When the band of the rock of SiH3 bonded to Si (4 modes per cell) at the reacting site after the step Si2H6(g) → SiH3* + SiH3* (at an adatom and the nearest rest atom (bare Si and bare Si)) on clean Si(111)-2×2 with adatoms (1.5 nm² supercell) is calculated with PBEsol (remark: not checked against measurements; the product may have lower forms), the infrared intensity (per cell, field normal to the surface) is 0.1 km/mol. When the band of the bend of OH bonded to Hf and Si (mixed with the torsion of OH bonded to Si; the lower in wavenumber of 2 such; one mode per cell) at the reacting site before the step O-H* + (O)2HfCl2* → (O)3HfCl* + HCl (earlier: HfCl4 binds at O-H and loses Cl as HCl, then the grafted group loses Cl as HCl to another O-H) on a-SiO2 terminated by OH at an areal density of 4.1 nm⁻² (1.5 nm² supercell) is calculated with PBEsol (remark: not checked against measurements; one small patch, and a learned potential made the glass; less sure, as it couples to atoms that were held; rough, from few k-points), the infrared intensity (per cell, summed over both in-plane directions) is 26 km/mol.